Simulation summary

* orthorhombic GaAl₂PAs₂ [No. 44]: LAK computed bandgap energy 2.18 eV
* rock salt YN [No. 225], (110) surface, 10.3 Å slab: PBE ionization energy 2.88 eV
* monoclinic In₃Ga₂AlP₆ [No. 5], (100) surface, 12.0 Å slab: PBE ionization energy 5.30 eV
* cubic NiSi₂ [No. 225], neutral vacant Si site, supercell size: 24 atoms, chemical potential limit: Si-rich: optB88-vdW (remark: doubtful: it includes the strain energy of another functional's geometry) ΔEf 0.22 eV